[r²SCAN] WTiC2 [R-3m], (10-10) surface, 5.3 Å film: mean density of states in a window of roughly ±0.2 eV centred on E_F = 0.415 states/eV per atom
[PBE] As2 Ru2 Sr1 [I4/mmm], (100) surface plane, t_film = 8.3 Å: mean density of states in a window of roughly ±0.2 eV centred on E_F = 0.825 states/eV per atom
[PBE] CuAl2-type Ta2Ni, (101) surface plane, t_film = 3.8 Å: mean density of states in a window of roughly ±0.2 eV centred on E_F = 1.279 states/eV per atom
[vdW-DF-cx] Nb1 Te4 W1 [Cm], sheet, 2-layer slab: mean density of states in a window of roughly ±0.2 eV centred on E_F = 0.556 states/eV per atom
[r2SCAN+rVV10] As1 In1 Pt2 [Pmn21], (100) surface plane, t_film = 5.5 Å: mean density of states in a window of roughly ±0.2 eV centred on E_F = 0.487 states/eV per atom
[PBEsol] Hf1 Pd2, (110) film, thickness ≈ 10 Å: mean density of states in a window of roughly ±0.2 eV centred on E_F = 0.551 states/eV per atom
[PBEsol] Pt3 Ti1, (111) film, ~9 Å thick, outermost Pt replaced by In (remark: doubtful): mean density of states in a window of roughly ±0.2 eV centred on E_F = 0.452 states/eV per atom
[PBE] L11 PtCu, (11-20) surface plane, t_film = 4.1 Å: mean density of states in a window of roughly ±0.2 eV centred on E_F = 1.298 states/eV per atom
[r2SCAN+SOC] C1 Hf2 N2 Ti1 [I4/mmm], (001) surface plane, t_film = 13.7 Å: mean density of states in a window of roughly ±0.2 eV centred on E_F = 0.282 states/eV per atom
[LDA] Al1 N2 Ti1 [P3m1], (11-20) surface plane, t_film = 4.7 Å: mean density of states in a window of roughly ±0.2 eV centred on E_F = 0.452 states/eV per atom
[LDA] Co2 Pd1 Si6 [P-3m1], (10-11) surface plane, t_film = 6.2 Å: mean density of states in a window of roughly ±0.2 eV centred on E_F = 0.329 states/eV per atom
[PBEsol] ordered Zr0.5Ti0.5N [P4/mmm]: mean density of states in a window of roughly ±0.2 eV centred on E_F = 0.416 states/eV per atom, average v_F = 7.358 10⁵ m/s